First-principles data

Within r2SCAN, YSc2ZrSb2 in I4mm, #107 is found to have an average spin moment ms per Sc site including the moments it induces of 0.75 μ_B.
Ba2NiTeO6 in Fm-3m, #225 was studied in r²SCAN+U, where its average spin moment ms per Ni site including the moments it induces equals 2 μ_B.
Within r²SCAN+U, K2Mn(SO4)2·2H2O in P-1, #2 is found to have an average spin moment ms per Mn site including the moments it induces of 5 μ_B.
Within r²SCAN+U, ZnMnSnO4 in Imma, #74 is found to have an average spin moment ms per Mn site including the moments it induces of 5 μ_B.
Within r2SCAN, La2Co2Cu in Immm, #71 is found to have an average spin moment ms per Co site including the moments it induces of 1.12 μ_B.
LiAc2RuO6 in P21/c was studied in r2SCAN, where its average spin moment ms per Ru site including the moments it induces equals 2.92 μ_B.
CaCoTe2O8 in Cmmm was studied in r²SCAN+U, where its average spin moment ms per Co site including the moments it induces equals 3 μ_B.
Within r2SCAN, ZnV2O4 in I41/a is found to have an average spin moment ms per V site including the moments it induces of 1.89 μ_B.
Sr2Mn(PO4)(P2O7) in P2_1/c, #14 was studied in r²SCAN+U, where its average spin moment ms per Mn site including the moments it induces equals 4 μ_B.
FeZrF6 in Immm, #71 was studied in r²SCAN+U, where its average spin moment ms per Fe site including the moments it induces equals 4 μ_B.
Within r2SCAN, Cu2MnSnTe2S2 in C2, #5 is found to have an average spin moment ms per Mn site including the moments it induces of 5 μ_B.
double perovskite La2NiTiO6 was studied in r²SCAN+U, where its average spin moment ms per Ni site including the moments it induces equals 2 μ_B.